DFT (r2SCAN) run on Ti₂Mo₂Ru (space group I4/mmm), +1.2% uniaxial strain along [100] finished: electronic DOS in a window of about ±0.2 eV centered on the Fermi energy = 0.480 states/eV per atom, strain energy Es = 2.191 meV per atom, uniaxial tensile stress (negative in compression) = 4.346 GPa
DFT (LDA) run on β-brass (CuZn), -1.5% biaxial strain in the (111) plane finished: electronic DOS in a window of about ±0.2 eV centered on the Fermi energy = 0.228 states/eV per atom, ⟨vF⟩ = 13.37 10⁵ m/s, strain energy Es = 6.276 meV per atom, mean in-plane normal stress in the tension-positive convention = -6.079 GPa
r2SCAN+rVV10 run on Rh2RuAl4 (space group R3m) finished: calculated VBM–CBM gap = 0.0 eV
DFT-PBEsol run on AuCu₂GeTe₄ (space group I4̄2m), +3% biaxial strain in the (001) plane finished: electronic DOS in a window of about ±0.2 eV centered on the Fermi energy = 0.483 states/eV per atom, strain energy Es = 7.806 meV per atom, mean in-plane normal stress in the tension-positive convention = 1.532 GPa
PET-OMat-S (machine-learned potential) run on La3Rh2ZnGa2 (space group Ima2) finished: K0 = 57 GPa
LDA+U run on CaMn₃SiGe₃O₁₂ (space group R3̄) (remark: not the ground state) finished: net magnetization = 0.8 Bohr magnetons per atom
MACE-MPA-0 (machine-learned potential) run on CsLiSn4Cl10 (space group I422) (remark: without LO-TO splitting) finished: maximum zone-center phonon frequency (no LO-TO splitting) = 249 1/cm
DFT (r2SCAN) run on Mo2Ag3Co3 (space group Amm2), +1.5% uniaxial strain along [010] finished: electronic DOS in a window of about ±0.2 eV centered on the Fermi energy = 0.620 states/eV per atom, spin polarisation near the Fermi level = 25.82 %, max. atomic spin moment ms = 1.597 μB
PET-OMAD-S (machine-learned potential) run on HfTa₂SiC₄ (space group P3m1) finished: lowest optical phonon frequency at Γ (imaginary shown as negative) = 51.98 1/cm
DFT (r2SCAN) run on Hf₄Co (space group Ibam) finished: density = 13.02 g/cm^3, ⟨dNN⟩ = 2.657 angstrom, lattice parameter a = 5.823 angstrom, unit-cell parameter b = 13.00 angstrom, c lattice constant = 5.210 angstrom, avg. 1NN shell distance (Hf site) = 3.099 angstrom
rSCAN run on tellurium tetrachloride (TeCl₄) (space group I4₁/amd) (remark: doubtful) finished: directional harmonic mean hole mass ⟨1/mh*⟩⁻¹ = 2.319 m_e
SCAN run on AlLuO₃ (space group R3̄c) finished: heat of formation = -3.4 eV per atom
DFT (r2SCAN) run on MnCr₅ (space group Cmmm) finished: electronic DOS in a window of about ±0.2 eV centered on the Fermi energy = 0.916 states/eV per atom
DFT (LDA) run on C12H4N2Se2 (space group P-1) finished: average electron effective mass = 1.86 m_e
DFT-PBEsol run on Mg₅In (space group Amm2) finished: Debye temperature from elastic constants = 282.9 K
AK13 run on Na₂BeGeAs₂ (space group P3m1) finished: extinction coefficient at 193 nm = 2.311, mean long-wavelength refractive index = 2.665, birefringence n∥ − n⊥ relative to the optic axis = -0.821
DFT (LDA) run on γ-CuTi-type TiAg, +1.6% uniaxial strain along [110], other dimensions held finished: electronic DOS in a window of about ±0.2 eV centered on the Fermi energy = 0.501 states/eV per atom
DFT (r2SCAN) run on Li3CuCl6 (space group R3) finished: directional harmonic mean hole mass ⟨1/mh*⟩⁻¹ = 1.212 m_e, max. atomic spin moment ms = 0.770 μB
PET-OMat-S (machine-learned potential) run on MnCo₄Al₅ (space group P4/mmm), +0.75% uniaxial strain along [100] finished: strain energy Es = 0.364 meV per atom, uniaxial tensile stress (negative in compression) = 1.266 GPa
DFT-PBEsol run on sodium hydrogen selenide (NaHSe) (space group P2₁/m), +1.5% shear strain between [001] and [010] finished: average electron effective mass = 0.26 m_e
HISS run on niobium monosulfide (NbS) (space group P6̄m2), +1.5% uniaxial strain along [1-100] finished: electronic DOS in a window of about ±0.2 eV centered on the Fermi energy = 0.505 states/eV per atom, ⟨vF⟩ = 7.142 10⁵ m/s, strain energy Es = 2.673 meV per atom, uniaxial tensile stress (negative in compression) = 3.812 GPa
hybrid DFT (HSE06) run on AlCuS₂ (space group R3̄m) finished: calculated VBM–CBM gap = 2.5 eV; vs observed: AlCuS2 (chalcopyrite, I-42d): band gap = 3.49 eV (300 K, direct, electroreflectance)
rev-vdW-DF2 run on W₂Sn₂S₅Se₃ (space group P3m1) finished: atomic volume = 22 Å³/atom
rVV10 run on C₂₂H₂₅Br₂NO₂S₂Ge (space group P1̄) finished: density = 1.755 g/cm^3, ⟨dNN⟩ = 1.220 angstrom, lattice parameter a = 8.943 angstrom, unit-cell parameter b = 9.107 angstrom, c lattice constant = 15.74 angstrom, average nearest-neighbor distance at the 4-coordinate Ge site = 1.969 angstrom